orthorhombic Sb2Se3 in Pnma, O on Se's site, on the 4c site with 3 Sb neighbours at a mean 2.76 Å
functional: r2SCAN+rVV10
nearest-neighbour distance dNN of O (neighbour: Sb), charge 0: 2.04 Å
oxygen displacement from the lattice site in the 0 charge state: 0.74 Å